Calculations on Ti$_2$Ga (space group #194) (biaxially strained by -3% in the (0001) plane) with DFT (PBEsol) yield an average DOS within approximately ±0.2 eV of the Fermi level of 1.002 states/eV per atom, a Drude ħω_p (rms average over x, y and z) of 3.570 eV, a free-carrier plasma energy in the ab plane of 3.097 eV, a ħω_p,c of 4.364 eV, an orientation-averaged ρλ product of 11.09 10⁻¹⁶ Ω m² and a bulk resistivity × MFP, basal plane of 13.86 10⁻¹⁶ Ω m². With DFT (LDA), we obtain for BaMg$_2$Si$_2$ (space group #139) an average DOS within approximately ±0.2 eV of the Fermi level of 0.309 states/eV per atom. With DFT (r2SCAN), we obtain for NiAs-type AuSn an average DOS within approximately ±0.2 eV of the Fermi level of 0.307 states/eV per atom and an average band velocity magnitude at E$_F$ of 11.86 10⁵ m/s. With DFT (LDA), we obtain for W2CSi (space group Pmm2) an average DOS within approximately ±0.2 eV of the Fermi level of 0.493 states/eV per atom and an average band velocity magnitude at E$_F$ of 3.410 10⁵ m/s.